Simulation summary

| formula | space group | case | theory | remark | result | lab value |
|---|---|---|---|---|---|---|
| Mn3Al | I4/mmm | - | phonons alone in PBEsol, with the spins held in order, at 300 K | relaxed again to a c axis 7% shorter than its try's | phonon-limited resistivity at 300 K 47.89 μΩ cm; phonon-limited mean free path of electrons at 300 K 2.5 nm | - |
| CaMn2Si2 | I4/mmm | - | phonons alone in PBEsol, with the spins held in order, at 300 K | relaxed again to a volume 10% smaller than its try's | phonon-limited resistivity at 300 K 178.38 μΩ cm; phonon-limited mean free path of electrons at 300 K 1.6 nm | - |
| FePd3 | I4/mmm | - | phonons alone in PBEsol, with the spins held in order, at 300 K | - | phonon-limited resistivity at 300 K 5.40 μΩ cm; phonon-limited mean free path of electrons at 300 K 38.8 nm | - |
| Ru2Si | I4/mmm | spin-orbit: if heavy | phonons alone in r2SCAN, at 300 K | - | phonon-limited resistivity at 300 K 25.93 μΩ cm; mean free path of electrons at 300 K in r2SCAN, with any correction for spin-orbit coupling 3.1 nm | - |
| Co3B | Cmcm | - | phonons alone in PBEsol, with the spins held in order, at 300 K | - | phonon-limited resistivity at 300 K 12.48 μΩ cm; phonon-limited mean free path of electrons at 300 K 11.1 nm | Co3B (Pnma): resistivity = 28 μΩ cm (298 K) |
| Co3Ni12Ga | Im-3m | - | phonons alone in PBEsol, with the spins held in order, at 300 K | - | phonon-limited resistivity at 300 K 3.55 μΩ cm; phonon-limited mean free path of electrons at 300 K 41.5 nm | - |
| Co3Cu2Al9 | P63/mmc | spin-orbit: if heavy | phonons alone in r2SCAN, at 300 K | - | phonon-limited resistivity at 300 K 23.86 μΩ cm; mean free path of electrons at 300 K in r2SCAN, with any correction for spin-orbit coupling 16.6 nm | - |
| Cu2GaAl2 | P-3m1 | spin-orbit: if heavy | phonons alone in r2SCAN, at 300 K | - | phonon-limited resistivity at 300 K 8.75 μΩ cm; mean free path of electrons at 300 K in r2SCAN, with any correction for spin-orbit coupling 14.5 nm | - |
| Hf3Al7Si2 | I-4m2 | spin-orbit: if heavy | the Boltzmann equation for a metal (on r2SCAN's electron-phonon coupling, with PBEsol's spin-orbit correction) | - | phonon-limited resistivity at 300 K 16.59 μΩ cm; phonon-limited resistivity at 300 K along the best direction in r2SCAN, with any correction for spin-orbit coupling 13.12 μΩ cm; ratio of the highest to the lowest resistivity by direction in r2SCAN, with any correction for spin-orbit coupling 2.68; mean free path of electrons at 300 K in r2SCAN, with any correction for spin-orbit coupling 22.2 nm; Drude lifetime of the electrons at 300 K in r2SCAN, with any correction for spin-orbit coupling 32.3 fs; resistivity at 300 K of a square wire 8 nm wide in r2SCAN, with any correction for spin-orbit coupling 53.4 μΩ cm | - |
| YCu2Zn | P63/mmc | spin-orbit: if heavy | phonons alone in r2SCAN, at 300 K | - | phonon-limited resistivity at 300 K 23.94 μΩ cm; mean free path of electrons at 300 K in r2SCAN, with any correction for spin-orbit coupling 4.6 nm | - |
| Li3Pd4Be16Si | P-43m | spin-orbit: if heavy | phonons alone in r2SCAN, at 300 K | - | phonon-limited resistivity at 300 K 15.42 μΩ cm; mean free path of electrons at 300 K in r2SCAN, with any correction for spin-orbit coupling 15.2 nm | - |
| FeCo3AlSi | P3m1 | - | phonons alone in PBEsol, with the spins held in order, at 300 K | - | phonon-limited resistivity at 300 K 10.92 μΩ cm; phonon-limited mean free path of electrons at 300 K 13.2 nm | - |
| MgPdBe4 | F-43m | spin-orbit: if heavy | phonons alone in r2SCAN, at 300 K | - | phonon-limited resistivity at 300 K 28.28 μΩ cm; mean free path of electrons at 300 K in r2SCAN, with any correction for spin-orbit coupling 18.5 nm | - |
| BaAg4Zn | P-6m2 | spin-orbit: if heavy | phonons alone in r2SCAN, at 300 K | - | phonon-limited resistivity at 300 K 14.83 μΩ cm; mean free path of electrons at 300 K in r2SCAN, with any correction for spin-orbit coupling 10.2 nm | - |
| MgSc2AlZr2N6 | C2/m | spin-orbit: if heavy | phonons alone in r2SCAN, at 300 K | - | phonon-limited resistivity at 300 K 20.59 μΩ cm; mean free path of electrons at 300 K in r2SCAN, with any correction for spin-orbit coupling 11.1 nm | - |
| FeNiPt | Imm2 | - | phonons alone in PBEsol, with the spins held in order, at 300 K | - | phonon-limited resistivity at 300 K 4.56 μΩ cm; phonon-limited mean free path of electrons at 300 K 34.0 nm | - |